Simulation summary

crystal & symmetry & experimental value & theory & remark & result \\
\hline
EuGe3Ir & I4mm & - & BEEF-vdW & - & shear modulus (isotropic average) 39.7 GPa; isotropic Young's modulus 103 GPa; ν_iso 0.296; elastic stiffness c11 146 GPa; elastic stiffness c12 41.2 GPa; elastic stiffness c13 60.2 GPa \\
MnO4Pb2 & P-421c & - & r2SCAN & in its own antiferromagnetic order & net spin moment 0.00 Bohr magnetons per atom \\
ThCr2Si2-type BaPd2As2 & I4/mmm & - & vdW-DF-cx & - & formation enthalpy -0.79 eV atom⁻¹ \\
aluminium arsenide & - & bulk modulus = 77 GPa (zincblende) & HSEsol & - & compression modulus 78 GPa \\